Within PBEsol, of the electrons alone, at long wavelengths, zircon-type HfO$_4$Si is found to have an optical index n of 1.999 and a birefringence of 0.058.
Within HSE06, on the structure from r2SCAN+U, of the electrons alone, at long wavelengths, monoclinic Cu$_2$NiO$_5$Si (C2/m, No. 12) is found to have an optical index n of 1.904 and a birefringence of 0.087.
Within r2SCAN, of the electrons alone, at long wavelengths, Dion–Jacobson Ca$_2$Nb$_3$O$_{10}$Rb is found to have an optical index n of 2.047 and a birefringence of 0.151.
Within LDA, of the electrons alone, at long wavelengths, tetragonal O$_8$SiZr$_3$ (I$\bar{4}$2m, No. 121) is found to have an optical index n of 2.238 and a birefringence of 0.072.
Ti3SnO8 (Cmmm) was studied in PBE0, of the electrons alone, at long wavelengths, where its optical index n equals 2.310 and its birefringence equals 0.206.
Within r2SCANh, of the electrons alone, at long wavelengths, monoclinic La$_3$LiO$_9$Ti$_2$ (P2$_1$/c, No. 14) is found to have an optical index n of 2.174 and a birefringence of 0.026.
Within HSEsol, of the electrons alone, at long wavelengths, trigonal As$_3$O$_8$Tl (P$\bar{3}$, No. 147) is found to have an optical index n of 1.788 and a birefringence of 0.017.
Within HSE06, on the structure from r2SCAN, of the electrons alone, at long wavelengths, rhombohedral Mg$_2$MnO$_6$Sn (R3, No. 146) is found to have an optical index n of 2.051 and a birefringence of 0.172.
Within HSE06, on the structure from r2SCAN+U, of the electrons alone, at long wavelengths, tetragonal CrO$_6$SbZr (P4$_2$nm, No. 102) is found to have an optical index n of 2.085 and a birefringence of 0.139.
wolframite-type MnMoO$_4$ was studied in HSE06, on the structure from r2SCAN+U, of the electrons alone, at long wavelengths, where its optical index n equals 2.351 and its birefringence equals 0.223. As measured, MnMoO4 (C2/m) has a refractive index of 2.11 (mean index, strongly birefringent).
Within HSE06, on the structure from r2SCAN+U, of the electrons alone, at long wavelengths, MnAlSiO5 (Pnnm) is found to have an optical index n of 1.756 and a birefringence of 0.143.
Within HSE06, on the structure from r2SCAN+U, of the electrons alone, at long wavelengths, tetragonal GeO$_9$V$_3$ (P4/ncc, No. 130) is found to have an optical index n of 1.896 and a birefringence of 0.078.
monoclinic GaIn$_3$O$_{10}$Ti$_2$ (P2$_1$, No. 4) was studied in r2SCAN+U, of the electrons alone, at long wavelengths, where its optical index n equals 2.240 and its birefringence equals 0.143.
tetragonal GaO$_3$Si (I4$_1$/a, No. 88) was studied in r2SCANh, of the electrons alone, at long wavelengths, where its optical index n equals 1.638 and its birefringence equals 0.015.